First-principles data

| Compound | Symmetry | System | Theory | Median free path (heat carriers) [nm] | Median speed (heat carriers) [km/s] | Median lifetime (heat carriers) [ps] |
|---|---|---|---|---|---|---|
| ZnAlON | Pmc2_1, No. 26 | at a temperature of 600 K | r2SCAN | 62 | 3.9 | 17 |
| BiIn2SbO8 | Cmmm, No. 65 | at a temperature of 300 K | r2SCAN | 59 | 3.1 | 18 |